Q: What does PET-OMAD-S (machine-learned potential) give for cubic AlLaO$_{3}$ [Pm$\bar{3}$m, #221] (uniaxial [110] strain of +2%, laterally clamped)?
A: The elastic strain energy is 5.082 meV per atom and the uniaxial normal stress (compression negative) is 7.142 GPa.

Task: estimate the PBE+D3 result for LaAlSi [I41md] (+2% biaxial strain in the (001) plane).
Answer: elastic strain energy 7.666 meV per atom and mean biaxial stress (tension positive) 2.727 GPa

Task: estimate the MACE-MPA-0 (machine-learned potential) result for orthorhombic Al$_{3}$TaLaSr$_{3}$O$_{12}$ [Amm2, #38] ([100] axis strained uniaxially by -0.8%).
Answer: elastic strain energy 0.558 meV per atom and uniaxial normal stress (compression negative) -1.917 GPa

Q: What does BLYP give for trigonal Bi$_{2}$SrO$_{6}$ [P$\bar{3}$1m, #162] ([0001] axis strained uniaxially by +1.5%)?
A: The elastic strain energy is 0.627 meV per atom and the uniaxial normal stress (compression negative) is 0.797 GPa.

Task: estimate the PBE+D3(BJ) result for trigonal Sn$_{2}$TiS$_{3}$Se$_{3}$ [P3m1, #156] (biaxial ε$_{∥}$ = -1.5%, (0001) plane).
Answer: elastic strain energy 4.808 meV per atom and mean biaxial stress (tension positive) -2.242 GPa

Q: What does GGA-PBE give for LaYNb2O8 [C2] (+6.75% shear strain between [100] and [010])?
A: The elastic strain energy is 5.706 meV per atom and the τ is 1.989 GPa.

Task: estimate the SevenNet-l3i5 (machine-learned potential) result for K4PbI6 [Pbam] (+1% uniaxial strain along [001]).
Answer: elastic strain energy 0.248 meV per atom and uniaxial normal stress (compression negative) 0.167 GPa

Q: What does LCBOP (force field) give for a two-dimensional structure of C (under an in-plane biaxial strain of +1.2%)?
A: The elastic strain energy is 9.077 meV per atom and the mean normal membrane stress (tension positive) is 4.464 N/m.